Simulation summary

transition-state theory on r2SCAN+rVV10 run on Si(001)-(2×1) with all other surface sites capped by H, reaction SiH3Cl(g) → SiH3* + Cl* (dissociative adsorption) at the two atoms of one dimer (bare Si and bare Si), lateral cell area of 2.36 nm² (remark: this method missed its lab check on barriers) finished: log₁₀ of the rate of crossing the barrier from the gas, per free site, in s⁻¹, at p = 1 Torr and T = 400 °C = 3.2, log₁₀ of the rate of crossing the barrier from the gas, per free site, in s⁻¹, at p = 1 Torr and T = 600 °C = 3.0, log₁₀ of the rate of crossing the barrier from the gas, per free site, in s⁻¹, at p = 1 Torr and T = 800 °C = 2.8, log₁₀ of the rate of crossing the barrier from the gas, per free site, in s⁻¹, at p = 1 Torr and T = 1000 °C = 2.8, log10 of the surface reaction rate constant in s⁻¹, starting from the adsorbed state, at 400 °C = 11.3, log10 of the surface reaction rate constant in s⁻¹, starting from the adsorbed state, at 600 °C = 11.5
transition-state theory on ωB97M-V//r2SCAN+rVV10 run on non-crystalline SiO₂ with 4.1 F atoms per square nanometre, ligand transfer F* + SiHCl(CH3)2 → Cl* + SiHF(CH3)2, which hands Cl to a top Si atom (originally bonded to 3 O and 1 F), A = 1.45 nm² per surface cell (remark: r2SCAN+rVV10 missed its lab check on barriers; one patch of a glass that a learned potential made) finished: log10 of the rate per vacant site in s⁻¹ for barrier crossing from the gas phase, 1 Torr and 150 °C = -16.3, log10 of the rate per vacant site in s⁻¹ for barrier crossing from the gas phase, 1 Torr and 250 °C = -13.1, log10 of the rate per vacant site in s⁻¹ for barrier crossing from the gas phase, 1 Torr and 350 °C = -11.0, log10 of the surface reaction rate constant in s⁻¹ at 150 °C, from the adsorbed state = -9.7, log10 of the surface reaction rate constant in s⁻¹ at 250 °C, from the adsorbed state = -5.6, log10 of the surface reaction rate constant in s⁻¹ at 350 °C, from the adsorbed state = -2.8